Calculated properties

## K3P (tripotassium phosphide) (P63/mmc), phosphorus vacancy
r2SCAN+rVV10, against HSE06's band edges results
defect's deepest level, from the nearer band edge: 0.32 eV